Computed values

Task: estimate the r2SCAN result for Rh1 S1 Sb1(001) [P213, #198] (6.0 Å film).
Answer: surface energy 0.98 J m⁻²

Q: What does r2SCAN give for the Ce-Ir-Ga compound CeIrGa3 [Fmm2, #42]?
A: The density of electronic states g(E) within roughly 0.4 eV on either side of the Fermi level is 1.485 states/eV per atom.

Q: What does PBEsol give for As at the Te position (site 2 of 3) in Cd4 Se1 Te3 [Pc, #7] (1 in 12)?
A: The substitution energy E_sub is 1.35 eV.

Task: estimate the HSE06 result for a neutral native B interstitial in B1 I12 Zr6 [R-3, #148] (38-atom cell).
Answer: density of electronic states g(E) within roughly 0.4 eV on either side of the Fermi level 0.204 states/eV per atom

Task: estimate the r2SCAN result for C2 In1 Sb1 V4(11-20) [P-6m2, #187] (7.7 Å film).
Answer: surface energy 1.95 J m⁻²

Q: What does r2SCAN give for Cd7 Se6 Te1 [R3m, #160]?
A: The a-axis lattice constant is 4.381 Å and the c-axis lattice parameter is 75.08 Å.

Task: estimate the r2SCAN result for a neutral C interstitial defect in Mg-Au-Zn compound MgAu6Zn5 [C2/m, #12] (24-atom cell, from the pure elements).
Answer: E_form 3.69 eV

Task: estimate the PBEsol result for the silver zinc gallium selenide AgZnGaSe3 [Cm, #8] (remark: doubtful: the gap is so narrow that the bands may be crossed or inverted).
Answer: calculated bandgap 0.02 eV

Q: What does PBEsol give for Ti2CoIr3 [R-3m]?
A: The mean atomic volume is 14.5 Å³/atom.

Task: estimate the HISS result for the (110) surface plane of cesium rubidium gallium fluoride Cs2RbGaF6 [Fm-3m, #225] (12.9 Å film).
Answer: valence band maximum below the vacuum level 9.25 eV

Q: What does PBEsol give for a (110)-cut slab of titanium telluride Ti3Te4 (about 7 Å thick, with Se for the outermost Te)?
A: The work function is 4.52 eV.

Task: estimate the optB88-vdW result for the tin germanide SnGe3 [Cmcm, #63].
Answer: formation energy per atom 0.02 eV per atom